compound & method & remark & result \\
\hline
F-43m SiGe(110) on F-43m BAs(110) & r²SCAN+rVV10 with HSE06 band edges & - & band offset VBM(film) − VBM(substrate) -0.253 eV; band offset CBM(film) − CBM(substrate) -0.999 eV \\
SnSe2(0001) (P-3m1)/ZrSiO4(100) (I4_1/amd) junction & r²SCAN+rVV10 & - & separation work 0.301 J m-2; closest atomic contact across the interface 3.08 angstrom; interface dipole 0.0274 eV \\
TiRu(111) (Pm-3m)/CdS(0001)B (P6_3mc) junction, lattice match 4 & r²SCAN+rVV10 & - & closest atomic contact across the interface 2.34 angstrom; interface dipole -1.27 eV \\
NiBr2(0001) (R-3m) covered by Mg(0001) (P6_3/mmc) & r²SCAN+rVV10 with HSE06 band edges & this method failed a lab check: a barrier's change between two metals on one substrate & electron barrier height 1.04 eV; hole barrier height 2.24 eV \\